At the PET-OMAD-S (machine-learned potential) level, TiPd2Cd (space group P4/mmm, No. 123) (remark: doubtful: the cell is unstable against strain in DFT) shows a bulk modulus of 130 GPa.

According to PBEsol, InGa2Al2P5 (space group Imm2, No. 44) has a bulk modulus of 82 GPa.